Task: estimate the r2SCAN+rVV10 result for Ag3Au5Se2S2 in P2/m, #10.
Answer: crystal density 9.48 g/cm^3 and E_coh per atom 3.42 eV/atom

Task: estimate the DFT (r2SCAN) result for Cs3PO4 in I-42m.
Answer: crystal density 4.47 g/cm^3, signed distance to the hull of all other phases (positive above) 75 meV atom⁻¹ and E_coh per atom 4.37 eV/atom

Q: What does DFT (r2SCAN) give for Na2MnH2O in R3m, #160?
A: The crystal density is 2.65 g/cm^3, the signed distance to the hull of all other phases (positive above) is 1 meV atom⁻¹ and the E_coh per atom is 3.00 eV/atom.

Q: What does DFT (r2SCAN) give for the lithium tantalum sulfide Li4Ta4S11 in C2/m, #12?
A: The crystal density is 4.92 g/cm^3, the E_coh per atom is 4.93 eV/atom and the density of states at the Fermi level is 0.36 per eV per atom.